Computed values

Crystal, Symmetry, Case, Theory, Remark, Result
Ga3NPSb, No. 156, under 8 GPa, HSEsol, doubtful, density of states N(E) averaged over approximately E_F ± 0.2 eV 0.086 states/eV per atom
Ge3S4Te2, No. 164, -, LDA, -, density of states N(E) averaged over approximately E_F ± 0.2 eV 0.441 states/eV per atom
Ta4Pd5Au, No. 65, -, r²SCAN+rVV10, -, formation energy -0.28 eV/atom
Nb4WCr, P4/mmm, -, SevenNet-l3i5 (machine-learned potential), -, elastic stiffness coefficient c44 20.64 GPa; Poisson's ratio (Hill) 0.430; polycrystalline longitudinal sound velocity 4.871 km s⁻¹; polycrystalline transverse sound velocity 1.706 km s⁻¹; Debye temperature Θ_D from the average sound velocity 224.9 K
LaAlCO, No. 166, -, PBEsol, -, conduction-band effective mass 0.33 m_e
Mg2Pd3Sn2, No. 160, -, PBEsol, -, density of states N(E) averaged over approximately E_F ± 0.2 eV 0.380 states/eV per atom; Voigt–Reuss–Hill shear modulus 34.98 GPa; E_Hill 94.45 GPa; elastic stiffness coefficient c11 163.9 GPa; elastic stiffness coefficient c12 92.93 GPa; elastic stiffness coefficient c13 65.59 GPa
LaN2, No. 139, -, RPA@r²SCAN, -, formation energy -0.68 eV/atom
PdAu3, No. 139, -, PBEsol+DMFT, -, calculated E_g 0.00 eV
ScInAlN3, No. 164, -, MS0, -, conduction-band effective mass 0.46 m_e
ordered Cd0.75Mg0.25S0.25Te0.75, No. 160, -, HSEsol, -, calculated E_g 1.23 eV
cobalt distannide, No. 140, +3% strain applied along the [110] axis, LDA, -, density of states N(E) averaged over approximately E_F ± 0.2 eV 0.518 states/eV per atom; energy relative to the unstrained structure 8.747 meV per atom; uniaxial stress σ (positive in tension) 5.279 GPa
Ag2HgGeS3Te, No. 8, ε_biax = -1.5% in the (001) plane, SevenNet-0 (machine-learned potential), without LO-TO splitting, highest Γ-point phonon frequency 325 cm⁻¹